Calculated properties

When the band of the Hf-O stretch of OH bonded to Hf (mixed with the bend of OH bonded to Hf; the higher in wavenumber of 2 such; one mode per cell) at the reacting site before the step Hf-O-H* + HfCl4 → Hf-O-HfCl3* + HCl (earlier: HfCl4 binds at O-H and loses Cl as HCl, then H2O replaces the grafted group's Cl with OH, releasing HCl (three times)) on SiO2(101) (α-cristobalite, 4.9 single silanols/nm²) (1.6 nm² per periodic cell) is calculated with rev-vdW-DF2, the average length of the stretching bonds is 1.998 Å.